- Sigma-3 (331̄)/(1 1 13)[11̄0] asymmetric tilt grain boundary in face-centered cubic Ir: r2SCAN r_max of interstitial sites (site centre to nearest nucleus) 2.13 Å
- asymmetric 50.1° grain boundary (2 -3 0)/(-2 8 -7) (Σ39) in fluorite CoSi2: r2SCAN (remark: a lower structure may exist) r_max of the interstitial voids (to the nearest nucleus) 2.36 Å